DFT results

The reaction MoO2Cl2 → MoO2Cl2* (in which the surface's O-Si bond parts) at a full inhibitor layer of aniline (bound by aniline → C6H6N* + H*; 1.4 per nm²), less one molecule per cell, on dried amorphous SiO2 surface exposing strained Si sites (free OH density 1.4 nm⁻²) (1.45 nm² periodic slab, gas held at 10 Pa) was studied in transition-state theory on rev-vdW-DF2//r²SCAN+rVV10 (remark: not checked against measurements; an unconfirmed saddle; one patch of a glass that a learned potential made; the slab has a lower form; with estimated vibrations), where its Arrhenius activation energy of the reaction from the adsorbed state (400 °C) equals 0.39 eV, its log10 of the rate constant of the reaction from the adsorbed state in s⁻¹ (400 °C) equals 10.3, its log10 of the reverse rate constant in s⁻¹ (400 °C) equals 2.5 and its log10 of the forward rate per site in s⁻¹, ignoring the reverse reaction (400 °C) equals 1.5.